trigonal BaLa [P-3m1, No. 164], using the BaSr cell parameters
functional: LDA
computed band gap: 0.00 eV

trigonal Ca3SSe2 [P-3m1, No. 164], under 2 GPa
functional: optPBE-vdW
computed band gap: 2.08 eV

monoclinic SrBa2Br5Cl [Cm, No. 8]
functional: HSE06
computed band gap: 5.62 eV

PtPd2Cu [Cmmm]
functional: HSE06
computed band gap: 0.00 eV

C54-TiSi2, (100) biaxial strain, ε∥ = +1.6%, ε⊥ = 0
functional: optB88-vdW
computed band gap: 0.00 eV
measured: unstrained TiSi2 (face-centred orthorhombic, Fddd): band gap 0 eV (a metal, no gap)

monoclinic FePt4 [C2/m, No. 12]
functional: HSE06
computed band gap: 0.00 eV

rhombohedral InAl4P4Sb [R3m, No. 160], uniaxially strained by +3% along [11-20]
functional: r²SCAN+D3(BJ)-ATM+SOC
computed band gap: 0.27 eV

cubic SiN2 [Pa-3, No. 205], +2% uniaxial deformation along [111], cell otherwise fixed
functional: r2SCAN
computed band gap: 5.39 eV

tetragonal Pt2RhCu3 [P4/mmm, No. 123]
functional: HSE06
computed band gap: 0.00 eV

trigonal HfZr2S3Se3 [P3m1, No. 156]
functional: GLLB-SC
computed band gap: 1.48 eV

AlB2-type ScB2 [P6/mmm], +1.5% uniaxial strain along [0001]
functional: HSE06
computed band gap: 0.00 eV
measured: unstrained ScB2 (P6/mmm): band gap 0 eV (a metal, no gap)

double perovskite Ba2ScNbO6
functional: HISS
computed band gap: 4.98 eV